Relaxed structures from a DFT study of Ga on As's site near the interface of Al2O3 on As-terminated GaAs(001)

They can include metastable forms and reference structures, such as a clean host or a free molecule. Learned potentials proposed many of the starting structures, and made any amorphous part.

A periodic cell (Al56As55Ga49H4O78), relaxed in r2SCAN:
242
Lattice="11.3358 0 0 0 11.3358 0 -0.0883 -0.3394 31.3893" pbc="T T T"
As 7.596 7.436 0.17
As 10.604 10.06 0.22
As 9.491 3.514 0.3
As 1.23 6.544 0.308
As 3.805 3.558 0.38
Ga 2.013 1.759 0.529
H 0.159 5.519 0.631
As 5.003 10.21 0.772
As 6.762 0.611 0.859
Ga 8.664 5.478 1.469
Ga 0.035 2.722 1.58
Ga 0.139 8.25 1.697
Ga 2.807 5.377 1.798
Ga 3 11.254 1.802
Ga 5.598 2.651 1.882
Ga 6.066 8.293 1.878
Ga 8.917 11.025 1.89
As 7.184 4.114 3.045
As 4.396 6.854 3.046
As 9.991 6.859 3.108
As 1.591 9.684 3.105
As 10.145 1.282 3.209
As 1.416 4.009 3.258
As 4.314 1.234 3.397
As 7.389 9.69 3.358
Ga 8.587 2.654 4.527
Ga 5.75 5.431 4.542
Ga 2.98 8.26 4.53
Ga 0.06 5.482 4.601
Ga 0.148 11.079 4.579
Ga 2.845 2.653 4.715
Ga 8.684 8.182 4.708
Ga 5.837 11.125 4.679
As 7.231 1.239 6.034
As 9.984 4.037 6.009
As 4.338 4.062 6.032
As 7.158 6.805 6.033
As 1.537 6.87 5.987
As 4.366 9.665 6.002
As 10.083 9.672 6.042
As 1.492 1.147 6.073
Ga 0.046 2.579 7.435
Ga 5.752 2.618 7.429
Ga 2.909 5.45 7.45
Ga 5.754 8.248 7.438
Ga 0.137 8.251 7.446
Ga 8.623 11.095 7.432
Ga 8.565 5.399 7.459
Ga 2.938 11.068 7.453
As 4.35 1.177 8.843
As 1.481 3.994 8.84
As 10.008 6.834 8.831
As 7.178 9.671 8.837
As 9.996 1.165 8.886
As 7.149 3.996 8.882
As 4.327 6.854 8.874
As 1.518 9.648 8.878
Ga 2.9 2.57 10.261
Ga 8.551 2.564 10.295
Ga 0.042 5.39 10.26
Ga 5.734 5.426 10.281
Ga 2.901 8.236 10.313
Ga 8.576 8.227 10.256
Ga 0.065 11.036 10.276
Ga 5.763 11.095 10.263
As 1.482 1.117 11.656
As 7.169 1.137 11.73
As 4.311 4.011 11.677
As 9.925 4.019 11.697
As 1.461 6.777 11.691
As 7.171 6.814 11.707
As 9.953 9.629 11.703
As 4.328 9.687 11.673
Ga -0.016 2.504 12.992
Ga 5.753 2.62 13.08
Ga 2.864 5.366 13.135
Ga -0.013 8.14 13.088
Ga 5.752 8.276 13.055
Ga 2.905 11.071 13.118
Ga 8.514 5.389 13.222
Ga 8.558 11.027 13.185
As 1.417 3.823 14.415
As 1.437 9.551 14.427
As 10.01 1.137 14.517
As 4.323 1.246 14.469
As 4.349 6.864 14.468
As 7.093 9.595 14.599
As 7.094 3.939 14.66
As 9.963 6.784 14.654
Ga 5.707 -0.159 15.892
Ga 11.271 5.076 15.884
Ga 2.877 8.221 15.88
Ga 0.163 11.02 15.882
Ga 2.845 2.536 15.97
Ga 5.528 5.349 15.99
Ga 8.576 2.461 16.058
Ga 8.577 8.269 16.11
As 1.963 6.106 16.975
As 3.736 10.235 17.126
As 9.623 10.19 17.129
As 1.893 0.652 17.376
As 3.744 4.387 17.417
As 7.068 1.062 17.544
As 10.171 3.611 17.475
As 7.07 6.703 17.484
H 5.968 2.147 17.709
H 1.478 6.343 18.389
Al 8.686 5.177 18.558
Al 9.999 9.821 19.399
Al 4.2 10.229 19.482
O 9.709 6.068 19.679
Al 6.342 7.351 19.697
O 10.841 8.298 19.943
O 5.013 8.689 19.997
O 5.269 0.252 20.096
O 8.161 4.276 20.119
O 8.363 10.09 20.1
O 2.182 7.442 20.223
O 2.531 10.259 20.167
Al 7.228 0.087 20.273
O 2.682 1.932 20.297
O 5.432 3.203 20.446
Al 1.139 9.025 20.378
O 0.025 10.609 20.422
Al 1.446 0.511 20.457
O 5.079 6.214 20.45
O 8.213 1.554 20.596
Al 4.399 1.745 20.6
O 0.311 4.569 20.618
O 0.219 1.899 20.651
Al 3.891 7.513 20.691
Al 7.208 3.03 20.816
O 2.796 4.623 20.808
Al 1.503 5.853 20.762
O 7.683 7.695 20.778
Al 9.844 4.705 20.907
Al 9.534 7.378 20.891
Al 1.487 3.211 20.953
Al 4.544 4.658 21.14
Al 9.937 1.605 21.318
Al 7.799 9.178 21.851
O 9.648 3.225 22.086
O 9.673 6.008 22.143
O 9.532 8.836 22.136
O 7.135 10.862 22.099
O 1.006 8.993 22.156
O 1.759 0.553 22.326
O 4.351 1.663 22.377
O 3.701 7.676 22.425
Al 10.866 10.036 22.381
O 10.096 0.323 22.507
O 1.295 6.299 22.485
O 6.962 2.894 22.602
O 1.423 3.378 22.906
O 4.777 4.488 22.872
Al 2.007 7.849 23.003
O 4.078 10.198 23.017
Al 3.381 0.362 23.098
O 6.593 8.46 23.156
Al 4.857 8.747 23.283
Al 5.393 2.618 23.441
Al 8.52 3.022 23.441
Al 1.301 1.732 23.585
Al 7.426 0.174 23.73
Al 1.266 5.008 23.689
Al 9.471 5.896 23.858
O 8.575 1.483 24.209
O 11.076 10.17 24.197
O 5.937 0.873 24.378
O 8.452 4.474 24.396
O 8.663 7.325 24.431
Al 9.959 0.299 24.515
O 8.546 10.348 24.535
O 2.681 1.105 24.58
O -0.054 1.599 24.623
Al 4.533 5.02 24.625
O 11.05 5.369 24.583
O 2.683 5.524 24.636
O 1.963 8.354 24.673
Al 6.657 7.597 24.798
O 4.825 8.148 24.944
O 4.925 3.285 24.971
O 6.227 5.869 25.046
Al 9.033 8.824 25.304
Al 0.672 9.375 25.403
Al 3.37 8.908 25.828
Al 7.476 4.871 25.881
Al 5.525 0.268 25.992
O 4.156 10.504 25.997
Al 2.746 0.415 26.242
O 7.471 8.469 26.206
O 10.61 8.635 26.294
Al 11.209 1.828 26.384
Al 10.759 5.001 26.359
O 1.831 10.198 26.371
O 10.149 0.392 26.504
O 4.074 4.974 26.526
Al 2.628 5.939 26.451
Al 4.714 3.345 26.738
O 10.565 3.361 26.68
O 8.989 5.59 26.658
O 4.402 1.447 26.844
O 6.855 -0.078 26.974
O 6.521 3.811 27.002
O 1.007 5.507 27.005
O 3.045 7.608 27.021
O 1.528 1.549 27.113
Al 7.552 8.305 27.921
Al 10.945 8.555 28.11
Al 10.064 0.191 28.28
Al 8.778 5.694 28.437
O 7.225 6.634 28.389
O 3.923 3.068 28.479
O 9.236 8.341 28.599
O -0.021 10.236 28.631
Al 6.871 -0.085 28.692
Al 4.648 1.446 28.691
O 0.893 7.515 28.703
O 10.694 1.764 28.797
Al 1.15 2.051 28.827
Al 6.765 3.562 28.779
Al 2.78 7.629 28.827
O 8.416 4.036 28.948
O 10.438 5.425 28.909
Al 0.915 5.589 28.937
O 6.354 1.85 28.984
O 2.788 5.76 29.033
O 4.941 -0.245 29.06
O 8.636 -0.268 29.175
O 6.906 9.377 29.172
O 0.867 3.727 29.266
Al 10.26 3.568 29.431
O 4.625 7.751 29.382
O 5.596 4.839 29.491
Al 3.843 4.419 29.63
O 2.681 9.35 29.564
Al 5.99 6.582 29.732
O 1.839 0.782 29.841
Al 4.509 9.53 29.831
Al 1.256 10.42 29.921
Al 8.623 9.37 30.075
H 6.802 0.624 30.788

A periodic cell (Al56As55Ga49H4O78), relaxed in r2SCAN:
242
Lattice="11.3358 0 0 0 11.3358 0 -0.0883 -0.3394 31.3893" pbc="T T T"
As 3.584 3.535 0.229
As 0.964 6.526 0.214
As 9.345 3.372 0.319
As 7.512 7.312 0.371
H 11.24 5.48 0.497
As 10.173 10.085 0.529
As 4.886 10.12 0.636
Ga 0.69 0.502 0.797
As 6.524 0.606 0.918
Ga 8.419 5.323 1.523
Ga 2.815 11.023 1.649
Ga 2.579 5.27 1.658
Ga 11.217 8.139 1.747
Ga 11.055 2.49 1.773
Ga 5.29 2.659 1.779
Ga 5.821 8.177 1.881
Ga 8.484 10.936 2.111
As 4.114 6.759 3.025
As 6.941 3.974 3.067
As 9.771 6.712 3.146
As 1.203 3.901 3.185
As 1.352 9.571 3.152
As 4.032 1.127 3.254
As 9.781 1.153 3.413
As 7.038 9.541 3.473
Ga 5.512 5.352 4.518
Ga 11.196 5.347 4.602
Ga 2.742 8.133 4.573
Ga 2.621 2.535 4.65
Ga 8.283 2.58 4.659
Ga 8.455 8.059 4.735
Ga 11.249 10.967 4.654
Ga 5.515 11.052 4.677
As 4.118 3.943 6.005
As 1.317 6.735 6.019
As 4.116 9.571 6.035
As 1.293 1.063 6.083
As 6.935 1.118 6.087
As 9.773 3.949 6.052
As 6.933 6.688 6.056
As 9.852 9.548 6.083
Ga 5.553 8.166 7.449
Ga 5.518 2.537 7.467
Ga 11.189 2.492 7.457
Ga 2.723 5.336 7.46
Ga 8.367 5.318 7.495
Ga 11.27 8.142 7.474
Ga 2.725 10.987 7.487
Ga 8.399 10.998 7.453
As 4.148 1.089 8.887
As 9.804 1.07 8.895
As 1.3 3.9 8.87
As 6.959 3.903 8.906
As 9.819 6.744 8.874
As 4.145 6.756 8.883
As 1.323 9.553 8.902
As 6.985 9.575 8.871
Ga 2.728 2.495 10.304
Ga 8.386 2.486 10.313
Ga 11.219 5.314 10.29
Ga 5.573 5.356 10.302
Ga 2.742 8.156 10.327
Ga 8.411 8.156 10.294
Ga 5.596 11.024 10.291
Ga 11.227 10.96 10.296
As 1.324 1.034 11.687
As 4.165 3.939 11.705
As 9.774 3.938 11.72
As 1.32 6.701 11.719
As 7.019 6.736 11.737
As 4.179 9.606 11.697
As 9.804 9.556 11.738
As 7.021 1.063 11.759
Ga 11.192 2.449 13.022
Ga 5.628 2.566 13.107
Ga 11.206 8.084 13.115
Ga 5.627 8.217 13.086
Ga 2.78 11.007 13.143
Ga 2.745 5.309 13.166
Ga 8.389 5.326 13.244
Ga 8.436 10.975 13.215
As 1.311 3.761 14.443
As 9.904 1.08 14.549
As 4.21 1.186 14.497
As 4.241 6.805 14.507
As 1.336 9.49 14.464
As 6.991 9.533 14.625
As 6.984 3.88 14.693
As 9.859 6.717 14.668
Ga 11.188 5.031 15.911
Ga 2.783 8.17 15.923
Ga 0.074 10.969 15.91
Ga 5.619 11.125 15.909
Ga 2.754 2.494 16.005
Ga 5.442 5.303 16.031
Ga 8.497 2.424 16.085
Ga 8.503 8.213 16.122
As 1.868 6.068 17.027
As 9.56 10.121 17.16
As 3.675 10.182 17.166
As 1.823 0.598 17.418
As 10.105 3.565 17.503
As 3.652 4.348 17.453
As 7.037 6.666 17.505
As 7.019 1 17.552
H 5.921 2.081 17.753
H 1.382 6.305 18.442
Al 8.71 5.205 18.586
Al 10.102 9.824 19.41
Al 4.285 10.246 19.5
O 9.783 6.097 19.665
Al 6.446 7.381 19.729
O 10.976 8.313 19.964
O 5.119 8.726 20.044
O 5.343 0.274 20.102
O 8.475 10.136 20.129
O 8.209 4.347 20.163
O 2.297 7.5 20.243
O 2.632 10.312 20.198
Al 7.312 0.121 20.259
O 2.769 1.997 20.258
Al 1.524 0.571 20.38
O 5.515 3.231 20.415
Al 1.255 9.075 20.411
O 0.117 10.645 20.407
O 8.307 1.59 20.536
O 5.186 6.25 20.488
Al 4.478 1.779 20.576
O 0.307 1.963 20.609
O 0.409 4.648 20.632
Al 3.994 7.542 20.729
Al 7.287 3.05 20.794
O 2.889 4.696 20.82
Al 1.598 5.932 20.811
O 7.824 7.743 20.756
Al 1.581 3.28 20.927
Al 9.933 4.744 20.904
Al 9.66 7.403 20.899
Al 4.638 4.68 21.132
Al 10.03 1.632 21.268
Al 7.959 9.248 21.815
O 9.743 3.243 22.041
O 9.681 8.891 22.143
O 7.249 10.914 22.104
O 9.809 6.046 22.151
O 1.138 9.073 22.197
O 1.815 0.615 22.272
O 4.42 1.689 22.352
Al 10.999 10.107 22.414
O 10.188 0.372 22.493
O 1.412 6.413 22.536
O 3.825 7.732 22.468
O 7.054 2.868 22.568
O 1.528 3.465 22.888
O 4.883 4.473 22.851
Al 3.43 0.383 23.034
O 4.189 10.242 23.003
Al 2.144 7.968 23.087
O 6.776 8.508 23.093
Al 5.052 8.826 23.205
Al 5.499 2.594 23.424
Al 8.618 3.032 23.387
Al 1.363 1.81 23.524
Al 1.382 5.085 23.707
Al 7.527 0.189 23.753
Al 9.606 5.933 23.876
O 8.646 1.521 24.218
O -0.064 10.323 24.246
O 6.002 0.863 24.349
O 8.559 4.5 24.297
O 8.806 7.396 24.414
Al 10.066 0.385 24.501
O 2.73 1.137 24.506
O -0.043 1.785 24.517
Al 4.702 5.031 24.58
O 11.185 5.468 24.64
O 2.848 5.603 24.593
O 8.704 10.389 24.556
Al 6.88 7.63 24.738
O 2.159 8.637 24.755
O 5.096 8.247 24.881
O 5.149 3.311 24.965
O 6.36 5.916 24.951
Al 9.183 8.867 25.35
Al 0.814 9.58 25.541
Al 7.569 4.863 25.77
Al 3.707 8.868 25.754
Al 5.553 0.304 25.969
O 4.133 10.565 25.993
Al 2.83 0.698 26.221
O 7.617 8.492 26.23
Al 11.248 2.078 26.258
O 10.771 8.691 26.324
Al 2.833 5.939 26.396
O 10.324 0.557 26.496
O 4.282 5.01 26.461
Al 10.889 5.205 26.471
O 8.989 5.638 26.515
O 1.753 10.584 26.682
O 4.457 1.524 26.799
O 1.612 2.011 26.804
Al 4.89 3.383 26.75
O 10.582 3.542 26.766
O 6.93 -0.018 26.893
O 3.318 7.593 26.908
O 6.708 3.857 26.988
O 1.258 5.52 26.984
Al 7.656 8.413 27.963
Al 11.018 8.352 28.194
Al 10.309 0.22 28.252
Al 8.924 5.767 28.273
O 10.606 6.263 28.308
O 3.904 3.191 28.411
O 7.451 6.736 28.478
Al 1.895 10.544 28.532
Al 6.935 0.248 28.594
Al 1.482 2.358 28.579
O 9.302 8.682 28.625
Al 4.419 1.463 28.746
O 1.257 7.678 28.674
Al 3.12 7.652 28.715
O 0.129 10.202 28.665
Al 6.992 3.622 28.759
O 2.57 0.878 28.864
O 11.088 1.701 28.885
O 6.349 1.995 28.921
O 8.722 4.13 28.922
Al 1.071 5.79 28.892
O 5.165 -0.115 29.025
O 3.167 9.447 29.029
O 8.735 0.013 29.063
O 2.968 5.831 29.069
O 0.752 3.938 29.18
O 6.966 9.514 29.205
O 4.916 7.728 29.293
O 5.794 4.836 29.431
Al 10.371 3.288 29.567
Al 4.027 4.48 29.649
Al 4.94 9.555 29.622
Al 6.193 6.549 29.78
Al 8.684 9.753 29.968
H 6.884 0.438 30.869

A periodic cell (Al56As55Ga49H4O78, charge +1, net moment 1 μB), relaxed in r2SCAN:
242
Lattice="11.3358 0 0 0 11.3358 0 -0.0883 -0.3394 31.3893" pbc="T T T"
As 10.117 3.866 0.246
As 1.084 6.543 0.249
As 3.597 3.576 0.289
H 11.329 5.333 0.419
As 7.484 7.273 0.352
Ga 0.818 0.313 0.456
As 10.141 10.081 0.56
As 4.905 10.184 0.687
As 6.552 0.644 0.927
Ga 8.505 5.37 1.585
Ga 5.359 2.741 1.74
Ga 2.66 5.311 1.712
Ga 11.242 8.126 1.686
Ga 0.052 2.347 1.777
Ga 5.871 8.188 1.916
Ga 2.998 11.085 1.988
Ga 8.507 10.977 2.138
As 7.026 4.002 3.057
As 4.173 6.805 3.06
As 1.351 9.635 3.099
As 1.32 3.909 3.235
As 9.843 6.761 3.177
As 9.836 1.244 3.34
As 4.205 1.266 3.38
As 7.092 9.568 3.492
Ga 5.602 5.409 4.534
Ga 11.259 5.356 4.611
Ga 2.829 8.202 4.578
Ga 11.28 11.07 4.632
Ga 8.368 2.639 4.662
Ga 2.712 2.613 4.755
Ga 8.527 8.11 4.766
Ga 5.631 11.075 4.757
As 4.221 4.021 6.046
As 1.371 6.799 5.991
As 1.346 1.109 6.094
As 7.036 1.184 6.107
As 9.832 3.996 6.07
As 7.003 6.739 6.071
As 4.165 9.629 6.057
As 9.926 9.619 6.075
Ga 11.246 2.539 7.477
Ga 5.595 2.587 7.497
Ga 2.791 5.414 7.469
Ga 8.425 5.363 7.521
Ga -0.009 8.195 7.473
Ga 5.608 8.207 7.47
Ga 2.765 11.036 7.516
Ga 8.477 11.049 7.478
As 4.2 1.14 8.885
As 9.866 1.122 8.913
As 1.358 3.962 8.858
As 7.02 3.953 8.927
As 4.197 6.813 8.9
As 9.873 6.8 8.871
As 1.37 9.594 8.91
As 7.039 9.627 8.867
Ga 2.775 2.548 10.305
Ga 8.437 2.529 10.335
Ga 5.618 5.398 10.319
Ga 11.268 5.361 10.291
Ga 2.784 8.203 10.347
Ga 8.454 8.2 10.299
Ga 11.274 10.999 10.313
Ga 5.64 11.067 10.298
As 1.369 1.082 11.68
As 4.203 3.984 11.705
As 9.821 3.988 11.719
As 1.359 6.743 11.719
As 7.06 6.783 11.736
As 9.841 9.598 11.736
As 4.219 9.654 11.697
As 7.06 1.104 11.758
Ga 11.227 2.486 13.019
Ga 5.659 2.603 13.108
Ga 11.234 8.119 13.115
Ga 5.658 8.257 13.087
Ga 2.811 11.051 13.145
Ga 2.776 5.347 13.17
Ga 8.423 5.367 13.247
Ga 8.465 11.008 13.219
As 1.34 3.797 14.435
As 1.36 9.527 14.45
As 9.93 1.117 14.537
As 4.237 1.226 14.488
As 4.269 6.843 14.498
As 7.016 9.569 14.62
As 7.012 3.92 14.68
As 9.885 6.758 14.665
Ga 5.641 -0.172 15.9
Ga 11.206 5.061 15.899
Ga 2.806 8.208 15.912
Ga 0.093 11 15.9
Ga 2.775 2.526 16
Ga 5.465 5.337 16.023
Ga 8.512 2.452 16.074
Ga 8.521 8.249 16.124
As 1.887 6.1 17.001
As 3.689 10.218 17.143
As 9.564 10.169 17.142
As 1.834 0.627 17.396
As 3.672 4.382 17.438
As 7.022 1.045 17.538
As 10.126 3.589 17.482
As 7.051 6.689 17.492
H 5.921 2.128 17.712
H 1.391 6.335 18.413
Al 8.7 5.2 18.572
Al 10.044 9.824 19.399
Al 4.251 10.237 19.486
O 9.747 6.094 19.671
Al 6.407 7.374 19.714
O 10.91 8.311 19.939
O 5.076 8.709 20.005
O 5.321 0.26 20.087
O 8.194 4.318 20.134
O 8.414 10.106 20.111
O 2.739 1.964 20.247
O 2.249 7.471 20.221
O 2.583 10.286 20.16
Al 7.275 0.102 20.279
Al 1.489 0.546 20.382
O 5.486 3.221 20.406
O 5.145 6.232 20.442
Al 1.202 9.049 20.376
O 0.068 10.631 20.406
O 8.268 1.574 20.549
Al 4.452 1.768 20.56
O 0.271 1.937 20.59
O 0.367 4.606 20.596
Al 3.955 7.524 20.691
Al 7.255 3.043 20.79
O 2.855 4.66 20.793
Al 1.559 5.887 20.758
O 7.758 7.718 20.785
Al 1.547 3.243 20.911
Al 9.9 4.732 20.896
Al 9.607 7.399 20.899
Al 4.605 4.672 21.116
Al 9.997 1.634 21.266
Al 7.887 9.211 21.848
O 9.71 3.244 22.049
O 9.758 6.03 22.149
O 9.621 8.877 22.14
O 7.215 10.891 22.11
O 1.079 9.028 22.153
O 1.787 0.585 22.262
O 4.405 1.671 22.333
O 3.782 7.684 22.428
Al 10.952 10.099 22.365
O 10.155 0.38 22.488
O 1.339 6.339 22.485
O 7.022 2.88 22.571
O 4.859 4.494 22.837
O 1.496 3.411 22.86
Al 3.415 0.359 23.007
Al 2.086 7.882 22.995
O 4.15 10.208 22.962
O 6.7 8.494 23.162
Al 4.955 8.774 23.255
Al 5.461 2.582 23.422
Al 8.581 3.031 23.393
Al 1.358 1.767 23.536
Al 7.521 0.194 23.739
Al 1.331 5.023 23.666
Al 9.554 5.904 23.867
O 8.646 1.521 24.222
O 11.222 10.306 24.176
O 6.017 0.909 24.341
O 8.514 4.479 24.349
Al 10.057 0.377 24.499
O 2.744 1.102 24.488
O 8.772 7.349 24.457
O -0.024 1.779 24.577
Al 4.62 5.023 24.568
O 11.117 5.322 24.622
O 2.776 5.558 24.567
O 8.669 10.383 24.554
O 2.066 8.429 24.66
Al 6.749 7.631 24.808
O 4.995 3.293 24.94
O 4.939 8.2 24.927
O 6.3 5.898 25.011
Al 9.128 8.854 25.33
Al 0.789 9.475 25.379
Al 7.519 4.856 25.811
Al 3.494 8.964 25.791
O 4.263 10.558 25.945
Al 5.618 0.335 25.968
Al 2.863 0.497 26.17
Al 0.009 1.95 26.338
Al 2.745 5.994 26.346
O 7.584 8.468 26.264
O 10.738 8.717 26.283
Al 10.845 5.076 26.438
O 1.927 10.296 26.376
O 10.33 0.501 26.506
O 4.16 4.999 26.479
O 9.015 5.551 26.614
Al 4.755 3.352 26.713
O 4.473 1.485 26.82
O 1.706 1.808 26.837
O 7.009 0.037 26.884
O 1.147 5.58 26.944
O 3.189 7.634 26.948
O 10.661 3.422 26.972
O 6.594 3.804 26.957
Al 7.731 8.33 27.986
Al 11.138 8.663 28.101
Al 10.36 0.283 28.272
O 3.793 3.11 28.426
Al 8.863 5.579 28.39
O 7.468 6.668 28.525
Al 6.963 0.123 28.594
Al 1.737 2.298 28.582
O 9.419 8.58 28.614
Al 4.461 1.357 28.722
Al 6.852 3.523 28.716
O 10.573 5.461 28.68
O 1.062 7.587 28.67
Al 2.998 7.663 28.738
O 0.225 10.314 28.666
O 11.196 1.735 28.825
O 8.545 3.927 28.92
Al 1.071 5.707 28.874
O 5.179 -0.268 28.962
O 6.27 1.891 28.98
Al 10.584 3.508 28.986
O 8.8 -0.008 29.082
O 2.69 0.845 29.084
O 1.096 3.858 29.12
O 2.929 5.862 29.074
O 7.094 9.477 29.203
O 4.893 7.725 29.273
O 3.026 9.376 29.327
O 5.699 4.795 29.393
Al 3.928 4.455 29.62
Al 1.814 10.661 29.606
Al 4.845 9.493 29.668
Al 6.128 6.5 29.752
Al 8.781 9.708 29.927
H 6.898 0.428 30.87

A periodic cell (Al56As55Ga49H4O78, charge +1, net moment 1 μB), relaxed in r2SCAN:
242
Lattice="11.3358 0 0 0 11.3358 0 -0.0883 -0.3394 31.3893" pbc="T T T"
As 9.58 3.474 0.064
As 1.069 6.558 0.23
As 3.583 3.527 0.263
As 7.485 7.284 0.321
H 0.003 5.498 0.454
As 10.16 10.035 0.54
As 4.847 10.135 0.647
Ga 0.606 0.48 0.87
As 6.516 0.603 0.883
Ga 8.521 5.29 1.445
Ga 5.34 2.694 1.749
Ga 2.642 5.298 1.672
Ga 11.269 8.113 1.749
Ga 11.075 2.679 1.764
Ga 2.842 11.071 1.808
Ga 5.84 8.172 1.88
Ga 8.48 10.945 2.088
As 7.02 3.985 3.017
As 4.166 6.763 3.04
As 9.804 6.703 3.122
As 1.279 3.931 3.21
As 1.377 9.566 3.164
As 4.117 1.18 3.292
As 9.844 1.178 3.327
As 7.067 9.542 3.459
Ga 5.59 5.358 4.508
Ga 8.345 2.61 4.63
Ga 11.227 5.365 4.611
Ga 2.811 8.138 4.593
Ga 11.284 10.998 4.646
Ga 2.675 2.555 4.69
Ga 8.499 8.062 4.719
Ga 5.574 11.054 4.697
As 4.182 3.971 6.005
As 9.816 3.96 6.049
As 1.358 6.754 6.014
As 4.16 9.589 6.044
As 1.329 1.078 6.083
As 7.006 1.138 6.065
As 6.983 6.701 6.05
As 9.89 9.565 6.06
Ga 11.229 2.507 7.466
Ga 5.574 2.551 7.461
Ga 8.407 5.33 7.5
Ga 2.772 5.356 7.463
Ga 5.598 8.174 7.456
Ga 11.307 8.164 7.47
Ga 2.759 11 7.498
Ga 8.446 11.011 7.452
As 4.192 1.106 8.874
As 9.843 1.083 8.895
As 1.342 3.918 8.863
As 6.999 3.917 8.906
As 4.184 6.773 8.885
As 9.857 6.761 8.866
As 1.357 9.567 8.902
As 7.025 9.591 8.864
Ga 2.767 2.509 10.301
Ga 8.421 2.497 10.317
Ga 11.255 5.329 10.288
Ga 5.607 5.366 10.307
Ga 2.773 8.169 10.332
Ga 8.445 8.168 10.294
Ga 5.63 11.035 10.291
Ga 11.26 10.972 10.303
As 1.358 1.05 11.682
As 4.194 3.951 11.705
As 9.808 3.953 11.715
As 1.35 6.715 11.718
As 7.05 6.749 11.734
As 4.209 9.621 11.694
As 9.833 9.57 11.736
As 7.05 1.076 11.757
Ga 11.221 2.461 13.02
Ga 5.653 2.575 13.11
Ga 11.23 8.095 13.115
Ga 5.652 8.228 13.084
Ga 2.806 11.02 13.144
Ga 2.77 5.319 13.168
Ga 8.417 5.336 13.245
Ga 8.46 10.986 13.217
As 1.333 3.774 14.444
As 9.926 1.094 14.546
As 4.232 1.198 14.498
As 4.264 6.816 14.502
As 1.357 9.502 14.459
As 7.011 9.545 14.622
As 7.008 3.892 14.691
As 9.881 6.729 14.667
Ga 11.205 5.042 15.912
Ga 2.801 8.178 15.917
Ga 0.09 10.977 15.906
Ga 5.635 11.133 15.911
Ga 2.774 2.506 16.007
Ga 5.462 5.314 16.029
Ga 8.517 2.435 16.087
Ga 8.518 8.223 16.12
As 1.888 6.077 17.023
As 9.57 10.134 17.152
As 3.685 10.19 17.16
As 1.833 0.606 17.413
As 10.118 3.581 17.506
As 3.673 4.359 17.452
As 7.044 6.682 17.504
As 7.032 1.011 17.553
H 5.934 2.093 17.753
H 1.406 6.32 18.439
Al 8.706 5.212 18.587
Al 10.084 9.827 19.406
Al 4.268 10.248 19.496
O 9.766 6.104 19.681
Al 6.433 7.388 19.726
O 10.954 8.319 19.97
O 5.102 8.73 20.048
O 5.327 0.277 20.091
O 8.46 10.14 20.127
Al 7.297 0.127 20.244
O 8.196 4.347 20.163
O 2.612 10.313 20.193
O 2.745 1.999 20.251
O 2.271 7.498 20.254
Al 1.496 0.577 20.358
O 5.496 3.234 20.416
Al 1.234 9.077 20.412
O 0.092 10.649 20.415
O 8.286 1.597 20.549
O 5.168 6.253 20.471
Al 4.458 1.783 20.557
O 0.278 1.97 20.593
O 0.384 4.646 20.643
Al 3.975 7.541 20.72
Al 7.265 3.058 20.799
O 2.864 4.697 20.825
Al 1.571 5.93 20.813
O 7.805 7.749 20.767
Al 1.558 3.275 20.925
Al 9.909 4.749 20.911
Al 9.642 7.411 20.91
Al 4.618 4.687 21.12
Al 10.008 1.65 21.269
Al 7.943 9.255 21.816
O 9.718 3.255 22.06
O 7.232 10.915 22.102
O 9.78 6.046 22.167
O 9.665 8.906 22.158
O 1.118 9.075 22.198
O 1.772 0.609 22.254
O 4.395 1.675 22.333
Al 10.988 10.135 22.4
O 10.184 0.408 22.511
O 1.364 6.403 22.546
O 3.805 7.719 22.463
O 7.026 2.876 22.58
O 4.872 4.501 22.839
O 1.501 3.438 22.884
Al 3.395 0.361 22.988
O 4.179 10.231 23.005
Al 2.12 7.954 23.07
O 6.767 8.504 23.113
Al 5.036 8.809 23.2
Al 5.459 2.581 23.412
Al 8.587 3.036 23.4
Al 1.321 1.787 23.534
Al 7.522 0.197 23.742
Al 1.341 5.053 23.697
Al 9.584 5.905 23.885
O 8.631 1.529 24.236
O -0.06 10.364 24.235
O 5.999 0.872 24.347
O 8.534 4.485 24.352
O 8.802 7.369 24.447
Al 10.055 0.408 24.522
O 2.706 1.085 24.475
O -0.047 1.817 24.599
Al 4.645 5.026 24.567
O 2.798 5.598 24.586
O 8.695 10.396 24.552
O 11.134 5.347 24.659
Al 6.856 7.61 24.745
O 2.14 8.632 24.736
O 4.985 3.283 24.927
O 5.068 8.211 24.877
O 6.329 5.897 24.986
Al 9.156 8.875 25.339
Al 0.813 9.595 25.503
Al 3.683 8.847 25.738
Al 7.535 4.857 25.813
Al 5.568 0.279 25.954
O 4.138 10.537 25.98
Al 2.857 0.65 26.172
O 7.606 8.476 26.238
O 10.756 8.751 26.323
Al -0.038 2.002 26.37
Al 2.758 5.934 26.381
O 10.31 0.517 26.516
O 4.199 4.989 26.474
Al 10.835 5.1 26.495
O 9.004 5.607 26.593
Al 4.785 3.347 26.7
O 1.757 10.554 26.685
O 4.461 1.485 26.788
O 1.696 1.972 26.779
O 6.945 -0.041 26.879
O 6.6 3.795 26.937
O 3.24 7.594 26.903
O 10.59 3.451 26.999
O 1.162 5.553 26.964
Al 7.67 8.337 27.963
Al 11.049 8.595 28.161
Al 10.304 0.286 28.288
O 3.765 3.103 28.414
Al 8.843 5.637 28.371
O 7.403 6.673 28.474
Al 1.909 10.562 28.524
Al 6.927 0.133 28.588
Al 1.709 2.353 28.557
O 10.56 5.541 28.636
O 1.081 7.608 28.63
O 9.343 8.545 28.64
Al 4.444 1.377 28.718
Al 6.849 3.541 28.712
Al 3.041 7.62 28.701
O 0.14 10.271 28.701
O 11.206 1.724 28.769
O 2.637 0.812 28.894
O 6.254 1.905 28.924
O 8.518 3.994 28.866
Al 1.055 5.717 28.909
O 5.146 -0.237 28.963
O 2.927 5.835 29.032
O 8.748 -0.05 29.07
Al 10.526 3.507 29.081
O 3.063 9.381 29.087
O 1.041 3.874 29.155
O 7.01 9.464 29.19
O 4.863 7.701 29.274
O 5.679 4.788 29.38
Al 3.921 4.437 29.629
Al 4.86 9.493 29.637
Al 6.115 6.49 29.752
Al 8.696 9.676 29.968
H 6.87 0.404 30.828
